SevenNet-l3i5+D3(BJ) (machine-learned potential) gives In<sub>4</sub>GaAlN<sub>6</sub> (P3) a formation energy of -0.34 eV/atom. MS2 predicts that HfZrGe<sub>2</sub>O<sub>8</sub> (Pm) (remark: doubtful: it includes the strain energy of another functional's geometry) has a formation energy of -2.62 eV/atom. WC predicts that Sr<sub>2</sub>Pd<sub>3</sub>Sb<sub>4</sub> (P-4m2) (remark: doubtful: it includes the strain energy of another functional's geometry) has a formation energy of -0.73 eV/atom. r2SCAN+D4 gives C<sub>11</sub>H<sub>17</sub>NO<sub>3</sub> (P1) a formation energy of -0.27 eV/atom. DFT (PBEsol) gives Ag<sub>3</sub>Mn<sub>3</sub>VS<sub>8</sub> (R-3m) a formation energy of -0.46 eV/atom. DFT (r2SCAN) predicts that MgB<sub>2</sub>S<sub>4</sub> (I4/m) has a formation energy of -0.74 eV/atom. N12 predicts that C16H24F4CuN2 (C2) (remark: doubtful: it includes the strain energy of another functional's geometry) has a formation energy of -0.39 eV/atom. MACE-MPA-0 (machine-learned potential) predicts that Mn4HgGaC2 (P-6m2) has a formation energy of -0.09 eV/atom. DFT (LDA) gives VCu<sub>3</sub> (Fm-3m) (remark: doubtful: it includes the strain energy of another functional's geometry) a formation energy of 0.16 eV/atom. WC predicts that Fe<sub>6</sub>InSi (R-3m) has a formation energy of -0.07 eV/atom. MACE-MPA-0 (machine-learned potential) gives Sc5TiZn6 (Immm) a formation energy of -0.33 eV/atom. DFT (r2SCAN) gives PdPtB (Fdd2) a formation energy of -0.32 eV/atom.